Computed values

With BLYP, we obtain for TiSn2HfO8 (P-1) (remark: doubtful: it includes the strain energy of another functional's geometry) an E_f of -2.41 eV/atom.

With r2SCAN meta-GGA, we obtain for ordered Ta0.5Nb0.5W (Pmmm) an E_f of -0.05 eV/atom.

Experimentally, CdTe (F-43m) has a shear modulus of 14.2 GPa. Experimentally, CdTe (cubic, F-43m) has a Young's modulus of 36.52 GPa. With PET-OMat-S (machine-learned potential), we obtain for hexagonal CdTe an arithmetic mean of the Voigt and Reuss shear moduli of 12.80 GPa, a VRH Young's modulus of 33.91 GPa, a single-crystal elastic constant C11 of 50.97 GPa, a single-crystal elastic constant C12 of 26.75 GPa, a single-crystal elastic constant C13 of 19.30 GPa and a single-crystal elastic constant C33 of 57.92 GPa.

Calculations on Mg10GeBi (C2) with vdW-DF-C09 yield an E_f of -0.05 eV/atom.

With DFT (PBE), we obtain for Sn2PtS5Se (Cm) (+2% biaxial strain in the (100) plane) a computed lowest direct bandgap of 1.078 eV.

Calculations on BaPbTi2O6 (P4/mmm) (at 15 GPa) with DFT (PBEsol) yield a relative change in volume ΔV/V_0 of -6.720 %.

Calculations on β-K2CO3 (C2/c) (+0.5% uniaxial strain along [010]) with HSE06@PBE yield a computed bandgap of 5.88 eV.

Calculations on Hf2NbTa2C5 (Imm2) with DFT (PBEsol) (remark: doubtful: the k-mesh, or the interpolation on it, may be too coarse) yield an electronic density of states near the Fermi level (within about 0.2 eV) of 0.312 states/eV per atom.